First-principles data

Formula, Case, Functional, Remark, Result
F-43m zinc sulfide (110) grown on I-42d zinc silicon arsenide (110), -, r²SCAN+rVV10, -, separation work 1.44 J m⁻²; minimum film–substrate interatomic distance 2.24 angstrom; interface dipole Δ -0.16 eV
P-3m1 Rb2PtC2 (10-10) grown on I-42d cadmium germanium arsenide (100), -, r²SCAN+rVV10, -, separation work 0.50 J m⁻²; shortest distance across the interface 2.64 angstrom; interface dipole Δ -2.89 eV
amorphous Ta0.8Sn0.2O2.4 on monolayer WSe2, -, r²SCAN with hybrid band edges, a learned potential made the glass; this method failed its lab check, conduction band offset (Ta0.8Sn0.2O2.4 relative to WSe2) 0.454 eV; valence band offset (hole barrier) 3.307 eV
P4/mmm titanium aluminide (110)/F-43m indium phosphide (110) contact, -, r²SCAN+rVV10 with HSE06 band edges, this method failed a lab check: a barrier's change between two metals on one substrate, φ_Bn 0.38 eV; φ_Bp 1.00 eV
I4/mmm TiH2(101) on Fm-3m LiCl(100), -, r²SCAN+rVV10, -, shortest distance across the interface 2.65 angstrom; interface dipole Δ 0.69 eV
interfacial Sc occupying Al or In lattice sites in the In0.5Al0.5As/InP(001) heterostructure, impurity sheet density 1.43×10¹⁴ cm⁻², r2SCAN, -, "site energy when replacing indium in the interior of InP, with the main interface site taken as zero 0.01 eV; relative energy ΔE (substituting for In in InP atomic layer 7, main interface site = 0) 0.01 eV; energy to move the dopant from the main interface site to the In site in the third atomic layer of InP 0.00 eV; energy of the In-site substitutional defect in the first atomic layer on the InP side, relative to the primary interface site 0.08 eV; site energy when replacing indium in the interior of In0.5Al0.5As, with the main interface site taken as zero 0.25 eV; site energy when replacing aluminum in the interior of In0.5Al0.5As, with the main interface site taken as zero 0.17 eV"
monolayer SnSe2 on TaN(110), -, r²SCAN+rVV10, the sheet didn't stay whole, energy per unit area to separate the interface into unrelaxed slabs 5.972 J m⁻²; sheet-to-surface distance 2.213 angstrom; work function Φ of the contact 4.420 eV; shift of the vacuum level caused by the 2D overlayer 0.718 eV
P4/mmm MnIr(112) on F-43m ZnS(110), -, r²SCAN+rVV10, -, shortest distance across the interface 2.24 angstrom; interface dipole Δ -0.71 eV
Nb3Sn on AlGaN2(000-1), -, r²SCAN with HSE06 band edges, this method failed its lab check, φ_Bn 1.09 eV; φ_Bp 3.09 eV
I4/m Ga2Te5(121) on I-42d CdSnAs2(100), -, r²SCAN+rVV10, -, separation work 0.47 J m⁻²; shortest distance across the interface 2.41 angstrom; interface dipole Δ 0.41 eV
P4/mmm TaRu (110) grown on P-3m1 palladium thiophosphate (0001), -, r²SCAN+rVV10, -, shortest distance across the interface 2.14 angstrom; interface dipole Δ -0.93 eV
lanthanum (111)–rock salt-structured hafnium nitride (110) interface, -, r²SCAN+rVV10, -, "ideal work of separation (W_sep) 3.30 J m⁻²; effective work of adhesion min(W_sep, 2γ_metal) 1.70 J m⁻²; Young's contact angle 0 degrees; separation between the metal and substrate slabs 2.21 angstrom"
P4/nmm LaOF(001) on Fm-3m TaN(100), -, r²SCAN+rVV10, this method missed its lab check, optical dielectric constant of the film along the surface normal 3.15
P-62m SrP (10-10)/F-43m titanium nickel tin (110) heterojunction, -, r²SCAN+rVV10 with HSE06 band edges, -, valence-band edge of SrP above that of TiNiSn -0.42 eV; conduction-band edge of SrP above that of TiNiSn 0.13 eV
I4/mmm TaNi2 (001)/R-3c aluminum fluoride (01-12) contact, -, r²SCAN+rVV10 with HSE06 band edges, this method failed a lab check: a barrier's change between two metals on one substrate, φ_Bn 3.44 eV; φ_Bp 7.31 eV
largely disordered La3Mg on amorphous ZrO2, -, r²SCAN with HSE06 band edges, a learned potential made the glass; doubtful, φ_Bp 4.409 eV
I-42m Zr3GeO8(001) on F-43m BeS(110), -, r²SCAN+rVV10 with HSE06 band edges, -, valence-band edge of Zr3GeO8 above that of BeS -2.76 eV; conduction-band edge of Zr3GeO8 above that of BeS -1.12 eV
P-4m2 CdZnTe2 (100) [zincblende (110)]/Fd-3m lanthanum zirconate (110) heterojunction, -, r²SCAN+rVV10 with HSE06 band edges, -, valence-band edge of CdZnTe2 above that of La2Zr2O7 2.43 eV; conduction-band edge of CdZnTe2 above that of La2Zr2O7 -1.59 eV
F-43m aluminum arsenide (100)/C2/m alumina (100) heterojunction, -, r²SCAN+rVV10 with HSE06 band edges, -, valence-band edge of AlAs above that of Al2O3 3.79 eV; conduction-band edge of AlAs above that of Al2O3 -0.87 eV
Fd-3m SrPd2 (110) grown on F-43m zinc telluride (110), -, r²SCAN+rVV10, -, shortest distance across the interface 2.57 angstrom; interface dipole Δ -0.72 eV
P-31m ditantalum nitride (0001) grown on P6/mmm iron monostannide (0001), -, r²SCAN+rVV10, -, separation work 4.83 J m⁻²; shortest distance across the interface 2.49 angstrom; work function difference (Ta2N minus FeSn) 0.13 eV
Pnma lanthanum scandate (001)/Fd-3m zinc gallate (110) heterojunction, -, r²SCAN+rVV10 with HSE06 band edges, -, valence-band edge of LaScO3 above that of ZnGa2O4 0.27 eV; conduction-band edge of LaScO3 above that of ZnGa2O4 1.69 eV
nickel monoaluminide (110)–X1 oxyorthosilicate-structured lanthanum oxyorthosilicate (−101) interface, -, r²SCAN+rVV10, -, separation between the metal and substrate slabs 1.97 angstrom
Fm-3m nickel disilicide (111) grown on Pnma strontium indate (100), -, r²SCAN+rVV10, this method failed a lab check: work of separation, separation work 2.26 J m⁻²